DFT results

At the r²SCAN+rVV10 level, Ca(001) in contact with Sc2O3(110) shows a spacing of 1.74 Å.

At the r²SCAN+rVV10 level, TiAl(101) in contact with ZnO(10−10) shows a spacing of 1.92 Å.